- Be substituting for Ta in amorphous Ta$_{50}$N$_{32}$O$_{18}$, average over sites: r²SCAN (remark: not checked against measurements; a learned potential made the glass; some hops end in hardly any well; some hops don't start from their lowest state; sites were chosen for an easy hop of the host's atom) E$_{m}$ (hop into adjacent Ta vacancy) 0.62 eV
- Sb substituting for Ta in amorphous TaB$_{2}$, average over sites: RPBE on r2SCAN geometries (remark: not checked against measurements; a learned potential made the glass; some hops end in hardly any well; sites were chosen for an easy hop of the host's atom) E$_{m}$ (hop into adjacent Ta vacancy) 0.82 eV
- Be substituting for Ta in amorphous Ta$_{39}$Al$_{14}$N$_{47}$, average over sites: PBEsol on r2SCAN geometries (remark: not checked against measurements; a learned potential made the glass; only 2 sites gave a value; sites were chosen for an easy hop of the host's atom) E$_{m}$ (hop into adjacent Ta vacancy) 0.32 eV